DFT results

compound & case & method & remark & result \\
\hline
a-Si$_{3}$N$_{4}$ (4.3 F nm⁻², 4.3 NH nm⁻²) & etch step (*N)2SiF2 + FNO(g) → (*N)SiF3 + *N(NO) (FNO breaking the Si-N back bond; once the site has reacted with 1 HF), attack on the 1.72 Å bond of the Si with pre-reaction bonds to F (1.58, 1.58 Å) and N (1.72, 1.74 Å), in a cell of 1.16 nm² & HSE06-D3(BJ)//r²SCAN+rVV10 & its edge-sharing tetrahedra may be unusually reactive; one patch of a glass that a learned potential made; one site of one small amorphous model; the surface is metastable, as it has a lower form & computed bandgap of the thin slab with surface states in the adsorbed-product configuration 4.10 eV \\
F-terminated α-quartz SiO$_{2}$(0001) (9.7 F/nm²) & etch step (*O)SiF3 + COF2(g) → *OCOF + SiF4(g) (COF2 breaking the last Si-O back bond; once the site has reacted with 1 HF), 1.44 nm² surface cell & HSE06-D3(BJ)//r²SCAN+rVV10 & one edge is a state of the slab's back & computed electronic band gap of the thin slab prior to the step, with surface states included 7.74 eV; vacuum-referenced highest occupied eigenvalue of the slab prior to the step -10.19 eV; energy of the lowest unoccupied state of the initial slab, referenced to vacuum -2.46 eV; computed band gap E$_{g}$ of the thin slab after reaction (surface states included, any gas-phase product removed) 7.53 eV; highest occupied orbital energy ε$_{HOMO}$ of the slab relative to E$_{vac}$ (post-step, any volatile product removed) -10.04 eV; position of the slab's lowest empty electronic level after the step and loss of any gaseous product (vacuum level set to zero) -2.51 eV \\
chlorine-passivated Si(100)-2×1 surface with one chlorine atom on each dimer atom & etch step (*Si)2SnCl2 → the surface without it + SnCl2(g) (SnCl2 leaving; once the site has reacted with 1 Cl2; Sn in place of the reacting Si atom), 1.18 nm² surface cell & r²SCAN+rVV10 & includes the strain of a crowded layer; its k-points omit Γ, so the gap may be too wide & computed electronic band gap of the thin slab prior to the step, with surface states included 1.34 eV; computed band gap E$_{g}$ of the thin slab after reaction (surface states included, any gas-phase product removed) 0.99 eV \\